When the band of the O-H stretch of weakly hydrogen-bonded OH bonded to Si (one mode per cell) at the reacting site before the step O-SiMe3* + ZrCp(NMe2)3 → O-Zr(C5H5)(NMe2)2* + SiMe3(NMe2) (earlier: SiMe3(NMe2) binds at O-H and loses NMe2 as HNMe2) on (101)-oriented alpha-cristobalite SiO2 with 4.9 Q3 Si-OH surface sites per nm² (1.6 nm² cell) is calculated with rev-vdW-DF2 (remark: such values missed their lab check in r2SCAN+rVV10), the harmonic wavenumber is 3535 cm^-1.